Computed values

1. Au1 Pd12 Sn3 (space group P4/mmm): MACE-MPA-0 (machine-learned potential) volume 16.5 Å³/atom
2. B5 Ga3 N7 P1 (space group P3m1): SevenNet-0 (machine-learned potential) elastic constant C44 65.81 GPa, Poisson's ratio (Hill average) 0.325, longitudinal speed of sound in a polycrystal 8.027 km/s, transverse speed of sound in a polycrystal 4.087 km/s, elastic Debye temperature 664.1 K
3. Bi2 C1 N2 O2 (space group P63/mmc): GGA-PBEsol (remark: doubtful) electron effective mass 0.66 m_e
4. Ge2 O6 Ti1 (space group P-31m), on the lattice of ZrGe2O6: r²SCAN (remark: doubtful) hole mass (harmonic mean over directions) 1.531 m_e
5. NbAg2 (space group P6/mmm): GGA-PBEsol calculated band gap 0.00 eV
6. C4H20B4F2N2O6 (space group P-1), at 3 GPa: HSE06+D3(BJ) (remark: doubtful) electron effective mass 3.33 m_e
7. Cu1 Li8 (space group I4/mmm), -2% biaxial strain in the (100) plane: BEEF-vdW density of states within about 0.2 eV of the Fermi level 0.442 states/eV per atom
8. Al1 Au2 Ca2 Ga3 (space group Cm), +3.6% uniaxial strain along [100], other dimensions held: optB88-vdW density of states within about 0.2 eV of the Fermi level 0.299 states/eV per atom
9. Ge1 In4 S1 Te6 (space group P-3m1): rev-vdW-DF2 formation energy -0.24 eV/atom
10. Au6 Li1 Mn1 (space group C2/m): PBEsol+DMFT largest lasting moment of a d shell in the paramagnet 3.881 μB, largest instantaneous moment of a d shell 3.963 μB
11. Ag2HgSiSe2Te2 (space group Cm), Cm order with 58% unlike pairs: GGA-PBEsol formation energy -0.14 eV/atom
12. Cr2 N5 Ti2 V1 (space group R3m): r²SCAN (remark: doubtful) magnetic moment 0.37 μB/atom
13. As1 Ca1 Co2 P1 (space group I4mm): MACE-MPA-0 (machine-learned potential) (remark: doubtful: it relaxed to a cell whose proportions differ from the given one's by over 8%) bulk modulus 60 GPa
14. Hg4Se3S (space group P-43m): GGA-PBEsol bulk modulus 54 GPa
15. Li1 Pt1 V1 Zn1 (space group F-43m): DFT-LDA longitudinal speed of sound in a polycrystal 5.104 km/s, transverse speed of sound in a polycrystal 2.689 km/s, elastic Debye temperature 383.2 K
16. C1 P1 W3 (space group Cmcm): r²SCAN formation energy 0.02 eV/atom
17. Ga6 Mn1 Ni5 (space group Immm): r²SCAN (remark: not the ground state; doubtful: it relaxed to a cell whose proportions differ from the given one's by over 8%) magnetic moment 0.30 μB/atom
18. Al3 Co2 Mo3 (space group Pmm2): MACE-MPA-0 (machine-learned potential) volume 13.9 Å³/atom
19. Al2 Ni1 Pd6 (space group Fmmm): SevenNet-0 (machine-learned potential) (remark: doubtful: it relaxed to a cell whose proportions differ from the given one's by over 8%) bulk modulus 154 GPa
20. AgLi2AsTe4 (space group I-42m), on the lattice of AgCu2AsTe4: r²SCAN mean distance to the nearest neighbour 2.603 Å, mean distance from the Li site to its 4 nearest neighbours 2.600 Å
21. Zr2Sn (space group P63/mmc): GGA-PBEsol volume 21.4 Å³/atom
22. TaNbI6Br2 (space group C2): r2SCAN+D3(BJ) volume 34.7 Å³/atom
23. K1 N2 P1 (space group Fd-3m): PET-MAD-S 1.6+D3(BJ) (machine-learned potential) bulk modulus 185 GPa
24. Ti3TaCu3 (space group R3m): GGA-PBEsol density of states within about 0.2 eV of the Fermi level 1.032 states/eV per atom
25. Ac1 Ba2 Br2 La1 O4 (space group Amm2): MACE-MPA-0 (machine-learned potential) (remark: without LO-TO splitting) highest zone-center phonon 527 cm-1
26. Co1 Hf3 Sb2 Zr3 (space group P-62m): DFT-LDA density of states within about 0.2 eV of the Fermi level 0.783 states/eV per atom
27. Hg5ZnS4Te2 (space group P3m1), on the lattice of Cd5ZnS4Te2: PET-MAD-S 1.6+D3(BJ) (machine-learned potential) bulk modulus 58 GPa
28. Zn4SiGeO8 (space group C2/m): GGA-PBEsol volume 10.2 Å³/atom
29. Cu3 Hg1 Zn1 (space group C2/c): HSE formation energy 0.00 eV/atom
30. Ca2 Nb2 Ni11 Pd1 (space group I4/mmm): SevenNet-0 (machine-learned potential) (remark: without LO-TO splitting) highest zone-center phonon 286 cm-1
31. PbMnWO6 (space group P312), spins parallel: AM05 magnetic moment 0.33 μB/atom
32. C13H6F4O4Se (space group P212121): rVV10 volume 10.8 Å³/atom